Q: What does DFT (r2SCAN) give for KO4OsSr [No. 129]?
A: The magnetic moment is 0.00 μB/atom.

Q: What does hybrid DFT (HSE06) give for BaHfSe3 [No. 62]?
A: The calculated VBM–CBM gap is 1.60 eV.

Task: estimate the hybrid DFT (HSE06) result for Sr2CaAlO4F [Fmmm].
Answer: enthalpy of formation -3.18 eV per atom

Task: estimate the DFT (PBE) result for MnO4Ti [No. 109].
Answer: magnetic moment 0.00 μB/atom

Q: What does DFT (PBE) give for IrSb3U5 [No. 193]?
A: The D_calc is 13.02 g/cm^3, the energy relative to the most stable decomposition products is 29 meV atom⁻¹, the cohesive energy (E_coh) is 5.45 eV per atom and the DOS(E_F) is 2.86 per eV per atom.

Task: estimate the DFT (PBE) result for Ni3Sn-type Al3La [No. 194].
Answer: D_calc 4.08 g/cm^3, energy relative to the most stable decomposition products -24 meV atom⁻¹, cohesive energy (E_coh) 4.08 eV per atom and DOS(E_F) 0.37 per eV per atom
Experiment gives Al3La (P63/mmc) a density of 4.12 g/cm³ (X-ray density).

Task: estimate the DFT (r2SCAN) result for I3La [No. 11].
Answer: magnetic moment 0.00 μB/atom

Q: What does DFT (r2SCAN) give for CCuKLaO5 [No. 100]?
A: The magnetic moment is 0.00 μB/atom.

Q: What does DFT (r2SCAN) give for antiperovskite Ca3NTl?
A: The enthalpy of formation is -0.76 eV per atom.

Q: What does r2SCAN+U give for CrLu2MnO7 [No. 74]?
A: The enthalpy of formation is -2.91 eV per atom.

Task: estimate the DFT (r2SCAN) result for ReTcTi2 [No. 225].
Answer: elastic shear modulus 77 GPa and Young's modulus E 208 GPa

Task: estimate the DFT (r2SCAN) result for Sc2BrCl2 [C2/m].
Answer: atomic volume 26.0 A^3/atom

Task: estimate the DFT (PBE) result for ScCrFeB6 [Pmma].
Answer: D_calc 4.85 g/cm^3, energy relative to the most stable decomposition products 11 meV atom⁻¹, cohesive energy (E_coh) 6.21 eV per atom and DOS(E_F) 0.39 per eV per atom

Task: estimate the DFT (PBE) result for AlGeTa4 [No. 125].
Answer: calculated VBM–CBM gap 0.00 eV

Q: What does r2SCAN+U give for Fe2MnO6Tc [No. 7]?
A: The D_calc is 5.53 g/cm^3 and the energy relative to the most stable decomposition products is 63 meV atom⁻¹.

Q: What does r2SCAN+D4 give for I2O5 [No. 7]?
A: The D_calc is 5.04 g/cm^3.
As measured, I2O5 (P21/c) has a density of 4.98 g/cm³ (298 K).

Q: What does DFT (r2SCAN) give for PbTiSiO5 [C2/c]?
A: The atomic volume is 12.4 A^3/atom.

Q: What does DFT (r2SCAN) give for C5Sc2VW2 [No. 187]?
A: The D_calc is 8.80 g/cm^3, the cohesive energy (E_coh) is 7.13 eV per atom and the DOS(E_F) is 0.21 per eV per atom.

Q: What does DFT (r2SCAN) give for BaMn2N2 [No. 164]?
A: The magnetic moment is 0.00 μB/atom.

Task: estimate the DFT (r2SCAN) result for CoFeKSe2 [No. 119] (remark: the magnetic order is undecided).
Answer: largest atomic magnetic moment 3.26 Bohr magnetons, spontaneous magnetization 0.00 T, magnitude of the spin polarisation of the Fermi-level density of states 0.0 % and energetic preference for ferromagnetism over the lowest-lying alternative ordering -1 meV per magnetic atom

Task: estimate the DFT (r2SCAN) result for Ca2MnNi6 [No. 44].
Answer: enthalpy of formation -0.11 eV per atom

Task: estimate the an optimally tuned hybrid with spin-orbit coupling result for NaO8Tc2Tl [No. 82].
Answer: calculated VBM–CBM gap 4.25 eV

Q: What does DFT (r2SCAN) give for LiCl·6H2O [No. 5]?
A: The magnetic moment is 0.00 μB/atom.

Task: estimate the hybrid DFT (HSE06) result for Be2CN3Rb [No. 51].
Answer: calculated E_g (direct) 2.24 eV

Task: estimate the hybrid DFT (HSE06) result for NaZn2AlO4 [I-4].
Answer: calculated VBM–CBM gap 3.86 eV

Q: What does r2SCAN+U give for MgO4SiV [No. 63]?
A: The atomic volume is 10.8 A^3/atom.

Q: What does rev-vdW-DF2 give for BaF4Pb [No. 129]?
A: The calculated difference between the minimum direct gap and the fundamental band gap of the freestanding monolayer is 0.36 eV, the ionisation energy of a free-standing layer is 5.80 eV, the work function difference ΔΦ between the two faces of a free-standing layer is 0.00 eV, the calculated bandgap difference ΔE_g (isolated layer minus bulk crystal) is 0.08 eV and the net magnetic moment per unit area of a freestanding monolayer is 0 μB per nm².

Task: estimate the DFT (r2SCAN) result for Lu2MnPt2 [No. 65].
Answer: enthalpy of formation -0.94 eV per atom

Q: What does r2SCANh give for Ba2BiIO3 [No. 1]?
A: The magnetic moment is 0.00 μB/atom.

Q: What does DFT (PBE) give for BeIn2S4 [Fd-3m]?
A: The enthalpy of formation is -0.60 eV per atom.

Q: What does hybrid DFT (HSE06) give for KSbTeSe [Pm]?
A: The calculated E_g (direct) is 0.71 eV.

Q: What does DFT (PBEsol) give for GdMn2Na3O6 [No. 2]?
A: The atomic volume is 12.0 A^3/atom.